Calculated properties

Formula	Symmetry	Case	Theory	Remark	Result
3C-CSi	-	interstitial hydrogen (H_i), charge +1, no free-carrier scattering, 1e20 defects/cm³	r2SCAN + T-matrix and Boltzmann transport	this method missed its lab check on dopants that give free carriers; the defect's scattering is probably a little low; rough, as an atom is too loosely held to be harmonic; its structure depends on the supercell's size	average inverse relaxation time for phonon-defect scattering at 2 THz (force-constant change ΔK only) 35 ns⁻¹; average inverse relaxation time for phonon-defect scattering at 3 THz (force-constant change ΔK only) 95 ns⁻¹; average inverse relaxation time for phonon-defect scattering at 4 THz (force-constant change ΔK only) 27 ns⁻¹; average inverse relaxation time for phonon-defect scattering at 6 THz (force-constant change ΔK only) 110 ns⁻¹; average inverse relaxation time for phonon-defect scattering at 8 THz (force-constant change ΔK only) 37 ns⁻¹; average inverse relaxation time for phonon-defect scattering at 12 THz (force-constant change ΔK only) 63 ns⁻¹
wurtzite AlN	P63mc	Ir on Al's site, charge +2, no free-carrier scattering, 1e20 defects/cm³	HSE06 (partly with r2SCAN force constants) + T-matrix and Boltzmann transport	the same calculation in r2SCAN missed its lab check on dopants that give free carriers; the defect's scattering is probably a little low; from a small supercell, whose images affect the defect strongly	average inverse relaxation time for phonon-defect scattering at 2 THz (force-constant change ΔK only) 0.81 ns⁻¹; average inverse relaxation time for phonon-defect scattering at 3 THz (force-constant change ΔK only) 6.7 ns⁻¹; average inverse relaxation time for phonon-defect scattering at 4 THz (force-constant change ΔK only) 61 ns⁻¹; average inverse relaxation time for phonon-defect scattering at 6 THz (force-constant change ΔK only) 57 ns⁻¹; average inverse relaxation time for phonon-defect scattering at 8 THz (force-constant change ΔK only) 93 ns⁻¹; average inverse relaxation time for phonon-defect scattering at 12 THz (force-constant change ΔK only) 91 ns⁻¹
alpha-Al2O3	-	molybdenum at the aluminum position (Mo_Al), neutral, 3 unpaired electrons, 1e20 defects/cm³	HSE06 (partly with r2SCAN force constants) + T-matrix and Boltzmann transport	the same calculation in r2SCAN missed its lab check; leaves out scattering by the defect's spin or reorientation	average inverse relaxation time for phonon-defect scattering at 2 THz (force-constant change ΔK only) 0.30 ns⁻¹; average inverse relaxation time for phonon-defect scattering at 3 THz (force-constant change ΔK only) 1.5 ns⁻¹; average inverse relaxation time for phonon-defect scattering at 4 THz (force-constant change ΔK only) 4.9 ns⁻¹; average inverse relaxation time for phonon-defect scattering at 6 THz (force-constant change ΔK only) 23 ns⁻¹; average inverse relaxation time for phonon-defect scattering at 8 THz (force-constant change ΔK only) 45 ns⁻¹; average inverse relaxation time for phonon-defect scattering at 12 THz (force-constant change ΔK only) 100 ns⁻¹
BN	F-43m	Na on B's site, charge -2, no free-carrier scattering, 1e20 defects/cm³	HSE06 (partly with r2SCAN force constants) + T-matrix and Boltzmann transport	the same calculation in r2SCAN missed its lab check on dopants that give free carriers; the defect's scattering is probably a little low	average inverse relaxation time for phonon-defect scattering at 3 THz (force-constant change ΔK only) 0.41 ns⁻¹; average inverse relaxation time for phonon-defect scattering at 4 THz (force-constant change ΔK only) 1.5 ns⁻¹; average inverse relaxation time for phonon-defect scattering at 6 THz (force-constant change ΔK only) 12 ns⁻¹; average inverse relaxation time for phonon-defect scattering at 8 THz (force-constant change ΔK only) 120 ns⁻¹; average inverse relaxation time for phonon-defect scattering at 12 THz (force-constant change ΔK only) 190 ns⁻¹; average inverse relaxation time for phonon-defect scattering at 16 THz (force-constant change ΔK only) 140 ns⁻¹
diamond cubic Si	Fd-3m	Zn on Si's site, charge -2, no free-carrier scattering, 1e20 defects/cm³	HSE06 (partly with r2SCAN force constants) + T-matrix and Boltzmann transport	the same calculation in r2SCAN missed its lab check on dopants that give free carriers	average inverse relaxation time for phonon-defect scattering at 1 THz (force-constant change ΔK only) 0.046 ns⁻¹; average inverse relaxation time for phonon-defect scattering at 1.5 THz (force-constant change ΔK only) 0.24 ns⁻¹; average inverse relaxation time for phonon-defect scattering at 2 THz (force-constant change ΔK only) 0.86 ns⁻¹; average inverse relaxation time for phonon-defect scattering at 3 THz (force-constant change ΔK only) 12 ns⁻¹; average inverse relaxation time for phonon-defect scattering at 4 THz (force-constant change ΔK only) 110 ns⁻¹; average inverse relaxation time for phonon-defect scattering at 6 THz (force-constant change ΔK only) 67 ns⁻¹
aluminum arsenide AlAs	-	boron at the aluminum position (B_Al), neutral, 1e20 defects/cm³	HSE06 (partly with r2SCAN force constants) + T-matrix and Boltzmann transport	the same calculation in r2SCAN missed its lab check	average inverse relaxation time for phonon-defect scattering at 0.5 THz (force-constant change ΔK only) 0.0074 ns⁻¹; average inverse relaxation time for phonon-defect scattering at 1 THz (force-constant change ΔK only) 0.13 ns⁻¹; average inverse relaxation time for phonon-defect scattering at 1.5 THz (force-constant change ΔK only) 0.87 ns⁻¹; average inverse relaxation time for phonon-defect scattering at 2 THz (force-constant change ΔK only) 4.4 ns⁻¹; average inverse relaxation time for phonon-defect scattering at 3 THz (force-constant change ΔK only) 43 ns⁻¹; average inverse relaxation time for phonon-defect scattering at 4 THz (force-constant change ΔK only) 73 ns⁻¹
gallium nitride GaN	-	tantalum at the gallium position (Ta_Ga), charge +2, no free-carrier scattering, 1e20 defects/cm³	PBEsol (partly with r2SCAN force constants) + T-matrix and Boltzmann transport	the same calculation in r2SCAN missed its lab check on dopants that give free carriers; the defect's scattering is probably a little low; from a small supercell, whose images affect the defect strongly	average inverse relaxation time for phonon-defect scattering at 1 THz (force-constant change ΔK only) 0.053 ns⁻¹; average inverse relaxation time for phonon-defect scattering at 1.5 THz (force-constant change ΔK only) 0.27 ns⁻¹; average inverse relaxation time for phonon-defect scattering at 2 THz (force-constant change ΔK only) 0.87 ns⁻¹; average inverse relaxation time for phonon-defect scattering at 3 THz (force-constant change ΔK only) 4.3 ns⁻¹; average inverse relaxation time for phonon-defect scattering at 4 THz (force-constant change ΔK only) 16 ns⁻¹; average inverse relaxation time for phonon-defect scattering at 6 THz (force-constant change ΔK only) 33 ns⁻¹
MgO	Fm-3m	Bi on Mg's site, charge +1, no free-carrier scattering, 1e20 defects/cm³	r2SCAN + T-matrix and Boltzmann transport	this method missed its lab check on dopants that give free carriers; the defect's scattering is probably a little low	average inverse relaxation time for phonon-defect scattering at 2 THz (force-constant change ΔK only) 0.22 ns⁻¹; average inverse relaxation time for phonon-defect scattering at 3 THz (force-constant change ΔK only) 1.5 ns⁻¹; average inverse relaxation time for phonon-defect scattering at 4 THz (force-constant change ΔK only) 6.6 ns⁻¹; average inverse relaxation time for phonon-defect scattering at 6 THz (force-constant change ΔK only) 79 ns⁻¹; average inverse relaxation time for phonon-defect scattering at 8 THz (force-constant change ΔK only) 160 ns⁻¹; average inverse relaxation time for phonon-defect scattering at 12 THz (force-constant change ΔK only) 210 ns⁻¹